DFT results

[rev-vdW-DF2] Zn2P2Se6 (#162): area-normalized exfoliation energy = 17.7 meV/Å^2
[rev-vdW-DF2] TlIF (#12): area-normalized exfoliation energy = 15.9 meV/Å^2
[r2SCAN+rVV10] NbNS (#11): area-normalized exfoliation energy = 20.8 meV/Å^2
[rev-vdW-DF2] monoclinic LaBiOS2: area-normalized exfoliation energy = 34.0 meV/Å^2